1. CsRb2TaPo4 (I-42m): r2SCAN+D3(BJ) (remark: without LO-TO splitting) highest Γ-point phonon frequency 179 1/cm
2. Cd3HgF8 (Pm, no. 6): PBEsol+D3(BJ) electron effective mass 0.30 m0
3. BaCo2Sb2 (I4/mmm, no. 139): DFT-r2SCAN bulk modulus B0 54 GPa
4. TlCdFBr2 (P21/m, no. 11): DD-PBE0 theoretical minimum direct band gap 4.843 eV